Simulation summary

In$_{2}$Ir$_{2}$Sr [I4/mmm] | AM05 | electronic DOS in a window of about ±0.2 eV centered on the Fermi energy 0.459 states/eV per atom
Al$_{2}$GaBP$_{4}$ [Amm2] | B1WC | calculated minimum direct band gap 1.782 eV
PdHfGeSi [Pmn2$_{1}$] | PET-OMat-S (machine-learned potential) | lowest optical phonon frequency at Γ (imaginary shown as negative) 64.77 1/cm
Ca2GaSi3 [Pmm2] | DFT-HSE06 | volume 21 Å3/atom
Sn$_{2}$Nb$_{3}$Hf [Amm2] | DFT-HSE06 (remark: without LO-TO splitting) | highest-frequency Γ mode without LO–TO splitting 216 1/cm
VInAsF6 [P3], on the lattice of VInSbF6 | DFT-PBEsol | largest atomic spin magnetic moment 2.237 μ_B
In$_{2}$Au$_{4}$PBi [I4/mmm] | PET-OMat-S (machine-learned potential) | lowest optical phonon frequency at Γ (imaginary shown as negative) -68.04 1/cm
Au$_{4}$Nb [C2/m] | PBEsol+DMFT | maximum PM-phase persistent d-shell moment 0.483 μ_B | maximum equal-time d-shell moment 1.838 μ_B | QP mass enhancement 1.252
CuCd2GaSe4 [I-4], -2.4% biaxial strain in the (110) plane | DFT-r2SCAN (remark: without LO-TO splitting) | highest-frequency Γ mode without LO–TO splitting 250 1/cm
AlB$_{2}$N$_{3}$ [I$\bar{4}$m2] | SOGGA | volume 7 Å3/atom
AlBN$_{2}$ [Cm], -0.75% biaxial strain in the (001) plane | DFT-HSE06 | calculated minimum direct band gap 4.812 eV
ScLiTe$_{2}$ [P$\bar{3}$m1] | DFT-PBEsol | volume 25 Å3/atom